## beta-silicon nitride (P6_3/m), Ag interstitial, charge -2, spin 1/2, about Cs symmetry, nucleus: N with 3 Si at 1.69 to 1.83 Å, 1.83 Å from the atom with the most spin, mean of 2 alike
hybrid DFT (HSE06) results
remark: this charge is never the stable one
principal ¹⁴N hyperfine value (smallest in size): 7.46 MHz
principal ¹⁴N hyperfine value (middle in size): 7.95 MHz
principal ¹⁴N hyperfine value (largest in size): 11.4 MHz
core-polarization part of the isotropic ¹⁴N hyperfine coupling: -0.59 MHz

## wurtzite AlN (P63mc), Mg on Al's site next to Zr on Al's site, charge -1, spin 1/2, about Cs symmetry, nucleus: N with 3 Al at 1.84 to 1.88 Å and 1 Zr at 2.13 Å, 2.13 Å from the atom with the most spin, mean of 2 alike
hybrid DFT (HSE06) results
principal ¹⁴N hyperfine value (smallest in size): 2.32 MHz
principal ¹⁴N hyperfine value (middle in size): -2.47 MHz
principal ¹⁴N hyperfine value (largest in size): -3.04 MHz
core-polarization part of the isotropic ¹⁴N hyperfine coupling: -0.76 MHz